First-principles data

amorphous In-Ga-Zn oxide (In:Ga:Zn = 1:4:1), O atom (bonded to 3 Ga; 3.00 Å from the defect) at an O vacancy holding one H (charge +1; as H on metal; the missing O was bonded to 3 Ga; nearest metals Ga at 1.8 Å, Ga at 2.3 Å, Ga at 2.8 Å, Ga at 3.0 Å and Ga at 3.1 Å) / r2SCAN (remark: not checked against measurements; a learned potential made the glass; without the cell's charged background, about 0.2 eV higher per unit of positive charge; with the core hole its sign may differ) / initial-state O 1s core-level binding energy shift relative to the O average in the defect-free film: 0.05 eV / initial-state O 1s core-level shift (CLS) from the same atom's binding energy in the pristine structure: -0.10 eV
amorphous InGaZnO4, O atom (bonded to 1 In, 1 Ga and 2 Zn; 2.74 Å from the defect) at interstitial H (charge -1; as H on metal; nearest metals Zn at 1.6 Å, Zn at 1.8 Å, In at 2.7 Å, In at 2.7 Å and Zn at 3.2 Å) / r2SCAN (remark: not checked against measurements; a learned potential made the glass; usually not the lowest form at this charge; includes a lasting rearrangement of the glass; without the cell's charged background, about 0.2 eV higher per unit of positive charge; with the core hole its sign may differ) / initial-state O 1s core-level binding energy shift relative to the O average in the defect-free film: 0.19 eV / initial-state O 1s core-level shift (CLS) from the same atom's binding energy in the pristine structure: 0.02 eV
amorphous In-Ga-Zn-O (In:Ga:Zn = 10:1:1), O atom (bonded to 3 In and 1 Ga; 3.40 Å from the defect) at interstitial H (charge -1; as H on metal; nearest metals In at 1.8 Å, In at 2.1 Å, In at 2.9 Å, In at 2.9 Å and In at 3.2 Å) / r2SCAN (remark: not checked against measurements; a learned potential made the glass; usually not the lowest form at this charge; without the cell's charged background, about 0.2 eV higher per unit of positive charge; with the core hole its sign may differ) / initial-state O 1s core-level binding energy shift relative to the O average in the defect-free film: -0.02 eV / initial-state O 1s core-level shift (CLS) from the same atom's binding energy in the pristine structure: -0.07 eV
amorphous In-Ga-Zn-O (In:Ga:Zn = 3:1:2), O atom (bonded to 3 In and 1 Zn; 2.92 Å from the defect) at an O vacancy (charge 0; the missing O was bonded to 2 In and 2 Zn; nearest metals Zn at 1.7 Å, In at 2.0 Å, Zn at 2.3 Å, In at 2.5 Å and In at 3.2 Å) / r2SCAN (remark: not checked against measurements; a learned potential made the glass; it may ionize in a larger cell; with the core hole its sign may differ) / initial-state O 1s core-level binding energy shift relative to the O average in the defect-free film: 0.07 eV / initial-state O 1s core-level shift (CLS) from the same atom's binding energy in the pristine structure: 0.12 eV
amorphous In-Ga-Zn oxide (In:Ga:Zn = 2:1:1), O atom (bonded to 4 In; 3.07 Å from the defect) at interstitial H (charge -1; as H on metal; nearest metals Zn at 1.5 Å, Ga at 2.1 Å, In at 2.6 Å, In at 3.2 Å and Ga at 3.5 Å) / r2SCAN (remark: not checked against measurements; a learned potential made the glass; usually not the lowest form at this charge; without the cell's charged background, about 0.2 eV higher per unit of positive charge; with the core hole its sign may differ) / initial-state O 1s core-level binding energy shift relative to the O average in the defect-free film: 0.36 eV / initial-state O 1s core-level shift (CLS) from the same atom's binding energy in the pristine structure: 0.02 eV
amorphous In-Ga-Zn oxide (In:Ga:Zn = 2:3:1), O atom (bonded to 2 In, 1 Ga and 1 Zn; to 1 In, 1 Ga and 1 Zn without the defect; 3.67 Å from the defect) at an O vacancy (charge +2; the missing O was bonded to 1 In, 2 Ga and 1 Zn; nearest metals Ga at 1.9 Å, Ga at 2.2 Å, Zn at 2.3 Å, In at 2.7 Å and Ga at 3.0 Å) / r2SCAN (remark: not checked against measurements; a learned potential made the glass; without the cell's charged background, about 0.2 eV higher per unit of positive charge; with the core hole its sign may differ) / initial-state O 1s core-level binding energy shift relative to the O average in the defect-free film: -0.02 eV / initial-state O 1s core-level shift (CLS) from the same atom's binding energy in the pristine structure: -0.01 eV
amorphous Ga-Zn oxide (Ga:Zn = 1:5), O atom (bonded to 4 Zn; 3.80 Å from the defect) at interstitial H (charge +1; as a hydroxyl; nearest metals Zn at 2.4 Å, Zn at 2.5 Å, Zn at 2.5 Å, Zn at 2.6 Å and Zn at 2.6 Å) / r2SCAN (remark: not checked against measurements; a learned potential made the glass; without the cell's charged background, about 0.2 eV higher per unit of positive charge; with the core hole its sign may differ) / initial-state O 1s core-level binding energy shift relative to the O average in the defect-free film: 0.38 eV / initial-state O 1s core-level shift (CLS) from the same atom's binding energy in the pristine structure: 0.04 eV
amorphous In-Ga-Zn-O (In:Ga:Zn = 5:1:6), O atom (bonded to 1 In, 1 Ga and 1 Zn; 2.60 Å from the defect) at an O vacancy holding one H (charge +1; as H on metal; the missing O was bonded to 1 In, 1 Ga and 1 Zn; nearest metals Ga at 1.8 Å, In at 2.0 Å, Zn at 2.8 Å, In at 3.4 Å and Zn at 3.7 Å) / r2SCAN (remark: not checked against measurements; a learned potential made the glass; without the cell's charged background, about 0.2 eV higher per unit of positive charge; with the core hole its sign may differ) / initial-state O 1s core-level binding energy shift relative to the O average in the defect-free film: 0.66 eV / initial-state O 1s core-level shift (CLS) from the same atom's binding energy in the pristine structure: 0.32 eV